We ran ωB97M-V/SMD//B3LYP-D4 on the aqueous cleavage of the Si-N bond of SiCl(OH)2-NHSiH3 (a cluster model of nitride with leftover Cl) by OH⁻ with N(CH3)4⁺ (3 additional explicit water molecules, 1 M preassociated etchant, associative pathway) (remark: this method missed its lab check) and found that its electronic energy of the pre-reaction complex with respect to the separated reactants is -101.3 kJ/mol, its electronic energy of the first transition structure (Si–O formation accompanied by H transfer) measured from the reactants at infinite separation is -47.3 kJ/mol, its Eel(INT1, adduct) − Eel(separated reactants) is -118.6 kJ/mol, its electronic energy of the second transition state (hydrogen transfer) with respect to the isolated reactants is -42.3 kJ/mol, its electronic energy change on forming the second intermediate (an adduct) from the isolated reactants is -70.4 kJ/mol and its electronic energy of the third transition state (Si–N bond breaking) with respect to the separated reactants is -64.3 kJ/mol.
We ran ωB97M-V/SMD//B3LYP-D4 on aqueous Ta-O scission with HF as the etching species (TaO(OH)2-OTaO(OH)2 cluster for Ta2O5) (pathway with the entering group first bound to the metal, at 1 M etchant with 2 more explicit waters) (remark: this method missed its lab check; includes the metal's uptake of water; the metal may hold too few waters; forms with a further bridge, which can be much lower, were left out) and found that its electronic energy of the pre-reaction complex with respect to the separated reactants is -97.0 kJ/mol, its electronic energy of the first transition structure (Ta–F formation accompanied by H transfer) measured from the reactants at infinite separation is -100.8 kJ/mol, its relative electronic energy of the intermediate with the bond uncleaved and a new ligand other than water at the metal center (separated reactants = 0) is -167.5 kJ/mol and its ΔEel(separated reactants → product complex) is -115.0 kJ/mol.
We ran ωB97M-V/SMD//B3LYP-D4 on aqueous Cd-Te scission with HBr as the etching species (Cd(OH)(H2O)2-TeH cluster for CdTe) (via initial addition of the incoming ligand to the metal, 1 M etchant as a preformed complex, 3 added explicit waters) (remark: this method missed its lab check; a structure keeps a stray imaginary mode; includes the metal's uptake of water; the metal may hold too few waters) and found that its electronic energy of the pre-reaction complex with respect to the separated reactants is -147.7 kJ/mol, its ΔE‡_el (separated reactants → TS1, Cd-Br bond formation) is -139.5 kJ/mol, its relative electronic energy of the intermediate with the bond uncleaved and a new ligand other than water at the metal center (separated reactants = 0) is -168.4 kJ/mol, its electronic energy of the second transition state relative to the separated reactants (Cd-O forms and Cd-Te breaks) is -111.2 kJ/mol and its ΔEel(separated reactants → product complex) is -112.4 kJ/mol.
We ran ωB97M-V/SMD//B3LYP-D4 on the aqueous cleavage of the Si-O bond of Si(OH)3-OAs(OH)2 (a cluster model of arsenic-doped oxide) by F⁻ with NH4⁺ (3 additional explicit water molecules, 1 M preassociated etchant, associative pathway) (remark: this method missed its lab check) and found that its electronic energy of the pre-reaction complex with respect to the separated reactants is -69.8 kJ/mol, its ΔE‡_el (separated reactants → TS1, Si-F bond formation) is -44.5 kJ/mol, its electronic energy of INT (adduct) relative to infinitely separated reactants is -61.1 kJ/mol, its electronic energy of the silicon–oxygen bond cleavage transition state (TS2) referenced to the infinitely separated reactants is -29.6 kJ/mol and its ΔEel(separated reactants → product complex) is -38.1 kJ/mol.
When water-induced Si–O bond scission in aqueous SiH2(GeH3)-OH (a molecular model of SiGe) (3 additional explicit water molecules, pure water, associative mechanism) is calculated with ωB97M-V/SMD//B3LYP-D4 (remark: this method missed its lab check), the electronic energy of the pre-reaction complex with respect to the separated reactants is -30.7 kJ/mol, the relative electronic energy of TS1 (Si–O formation and 2 H transfers, separated reactants taken as zero) is 45.0 kJ/mol, the electronic energy of INT (adduct) relative to infinitely separated reactants is 39.6 kJ/mol, the relative electronic energy of TS2 (Si–O scission with 2 H transfers, separated reactants = 0) is 45.2 kJ/mol and the ΔEel(separated reactants → product complex) is -30.5 kJ/mol.
When the aqueous cleavage of the Si-C bond of Si(OH)3-CH2SiH3 (a cluster model of SiC or SiCO) by HF (6 further explicit waters, etchant at 1 mol/L, dissociative path) is calculated with ωB97M-V/SMD//B3LYP-D4 (remark: this method missed its lab check), the electronic energy of the pre-reaction complex with respect to the separated reactants is -53.3 kJ/mol, the electronic energy of transition state 1 (H transfer) vs. separated reactants is 95.6 kJ/mol, the electronic energy of the first intermediate relative to the separated reactants (with the bond whole) is 83.0 kJ/mol, the relative electronic energy of TS2 (Si–C scission with 2 H transfers, separated reactants = 0) is 95.6 kJ/mol, the electronic energy of the second intermediate relative to the separated reactants (with the bond broken and nothing in its place) is 72.9 kJ/mol and the ΔEel(separated reactants → product complex) is -153.1 kJ/mol.
When the wet-etch step in which aqueous H2F3⁻ breaks the Si-N bond of the SiCN cluster model Si(CH3)3-NHSiH3 (1 M etchant, +3 explicit H2O, direct reaction, no adduct formed) is calculated with ωB97M-V/SMD//B3LYP-D4 (remark: this method missed its lab check), the electronic energy of the pre-reaction complex with respect to the separated reactants is -47.6 kJ/mol, the electronic energy of the transition state in which Si-F forms, Si-N breaks and one H is transferred, measured from the separated reactants is -9.1 kJ/mol and the ΔEel(separated reactants → product complex) is -80.9 kJ/mol.
We ran ωB97M-V/SMD//B3LYP-D4 on the aqueous cleavage of the Si-Sb bond of SiH2(OH)-SbH2 (a cluster model of antimony-doped silicon) by water (helped by H3PO4) (1 M etchant, +3 explicit H2O, direct reaction, no adduct formed) (remark: this method missed its lab check) and found that its electronic energy of the pre-reaction complex with respect to the separated reactants is -36.6 kJ/mol, its electronic energy of the first transition state relative to the separated reactants (Si-O forms, Si-Sb breaks and H transfer) is 18.3 kJ/mol, its electronic energy of the post-cleavage intermediate (new group on the central atom) minus the sum of the electronic energies of the isolated reactants is -1.0 kJ/mol, its electronic energy of the second transition state (hydrogen transfer) with respect to the isolated reactants is 12.1 kJ/mol and its ΔEel(separated reactants → product complex) is -100.5 kJ/mol.
We ran ωB97M-V/SMD//B3LYP-D4 on the aqueous cleavage of the Nb-N bond of NbO(OH)2-NHNbO(OH)2 (a cluster model of the oxidised surface of a nitride of Nb) by HF with H3O⁺ (3 further explicit waters, etchant at 1 mol/L, its parts already together, a path on which the metal first binds the new group) (remark: this method missed its lab check; includes the metal's uptake of water; the metal may hold too few waters; forms with a further bridge, which can be much lower, were left out) and found that its electronic energy of the pre-reaction complex with respect to the separated reactants is -183.8 kJ/mol, its electronic energy of the first transition structure (Nb–F formation accompanied by H transfer) measured from the reactants at infinite separation is -167.5 kJ/mol and its electronic energy of the niobium–nitrogen bond cleavage transition state (TS2) referenced to the infinitely separated reactants is -188.1 kJ/mol.
When HF-induced splitting of InCl2(H2O)-OIn(OH)2(H2O) (In2O3 model cluster) at its In–O bond with H3O⁺ as co-reactant under aqueous conditions (via initial addition of the incoming ligand to the metal, 1 M etchant as a preformed complex, 3 added explicit waters) is calculated with ωB97M-V/SMD//B3LYP-D4 (remark: this method missed its lab check; a structure keeps a stray imaginary mode; includes the metal's uptake of water; the metal may hold too few waters; forms with a further bridge, which can be much lower, were left out), the electronic energy of the pre-reaction complex with respect to the separated reactants is -211.3 kJ/mol.
When the aqueous cleavage of the Ge-Si bond of Ge(SiH3)(OH)F-SiH3 (a cluster model of SiGe) by F⁻ (3 further explicit waters, etchant at 1 mol/L, associative path) is calculated with ωB97M-V/SMD//B3LYP-D4 (remark: this method missed its lab check), the electronic energy of the pre-reaction complex with respect to the separated reactants is -45.4 kJ/mol, the Eel(INT1, adduct) − Eel(separated reactants) is -63.6 kJ/mol, the electronic energy of the second transition state relative to the separated reactants (Ge-O forms and Ge-Si breaks) is 64.0 kJ/mol, the electronic energy of the second intermediate (bond cleaved, new group on the central atom) relative to the separated reactants is 58.8 kJ/mol, the electronic energy of the hydrogen-transfer transition state (TS3) referenced to the infinitely separated reactants is 66.5 kJ/mol and the ΔEel(separated reactants → product complex) is -91.8 kJ/mol.
We ran ωB97M-V/SMD//B3LYP-D4 on HF(aq) cleavage of Si-O in Si(C6H5)(OH)2-OSiH3, a model cluster for a low-k film or a monolayer of silane (3 added explicit waters, c(etchant) = 1 mol/L, along the associative path) (remark: this method missed its lab check) and found that its electronic energy of the pre-reaction complex with respect to the separated reactants is -36.7 kJ/mol, its ΔE‡_el (separated reactants → TS1, Si-F bond formation) is -12.6 kJ/mol, its Eel(INT1, adduct) − Eel(separated reactants) is -27.0 kJ/mol, its electronic energy of the second transition state (hydrogen transfer) with respect to the isolated reactants is -24.8 kJ/mol, its electronic energy change on forming the second intermediate (an adduct) from the isolated reactants is -28.5 kJ/mol and its electronic energy of the third transition state (Si–O bond breaking) with respect to the separated reactants is -22.3 kJ/mol.